Simulation summary

Formula  Space group  System  Functional  Result
Mg8Ga2SnPb  I4/mmm  -  r2SCAN+D3(BJ)  density of states within about 0.4 eV of the Fermi level 0.324 states/eV per atom; energy of mixing from Mg4GaSn and Mg4GaPb in the P4/mmm structure 0.168 meV/atom
Mg14YSc  P4/mmm  indium substituting for magnesium (In_Mg) (next to 8 Mg), 7.14% In-doped  HSE  density of states within about 0.4 eV of the Fermi level 0.420 states/eV per atom
Ca2MnPd3As4  P-4m2  cadmium substituting for calcium (Cd_Ca), 1-in-8 replacement  r2SCAN+rVV10  density of states within about 0.4 eV of the Fermi level 0.377 states/eV per atom; spin polarisation near the Fermi level 12.82 %; largest spin moment on one atom 4.079 μB
Hf2RuSi2  C2/m  cobalt substituting for ruthenium (Co_Ru), 1-in-6 replacement  HSE12s  density of states within about 0.4 eV of the Fermi level 0.354 states/eV per atom
Ti5Nb5Mo2  C2/m  vanadium substituting for niobium (next to 2 Mo, 4 Nb and 8 Ti), 6.67% V-doped  r²SCAN  density of states within about 0.4 eV of the Fermi level 1.351 states/eV per atom
C15 PuRh2  -  -  MS-PBEl  density of states within about 0.4 eV of the Fermi level 2.119 states/eV per atom; spin polarisation near the Fermi level 77.95 %; largest spin moment on one atom 5.088 μB
PbO2  Pnma  Ir substituting for Pb, 1 in 8  LDA  density of states within about 0.4 eV of the Fermi level 0.109 states/eV per atom
Y2Pt4NiGa3  C222  -  r²SCAN  density of states within about 0.4 eV of the Fermi level 0.513 states/eV per atom
FeGe2  I4/mcm  ruthenium substituting for germanium (Ru_Ge), 1-in-16 replacement  GGA-PBEsol  density of states within about 0.4 eV of the Fermi level 0.639 states/eV per atom; spin polarisation near the Fermi level -22.09 %; net spin moment of the cell 8.936 μB; largest spin moment on one atom 1.309 μB
Ti6GaC  R-3  phosphorus substituting for carbon (P_C), 1-in-4 replacement  GGA-PBEsol  density of states within about 0.4 eV of the Fermi level 1.079 states/eV per atom
kotulskite (PdTe)  P63/mmc  tungsten substituting for palladium (W_Pd), 1-in-16 replacement  r²SCAN  density of states within about 0.4 eV of the Fermi level 0.578 states/eV per atom
TiCo4Al3  I4/mmm  neutral titanium monovacancy (V_Ti), supercell of 32 atoms  PBEsol+SOC  density of states within about 0.4 eV of the Fermi level 0.541 states/eV per atom; net spin moment of the cell 0.017 μB; largest spin moment on one atom 0.004 μB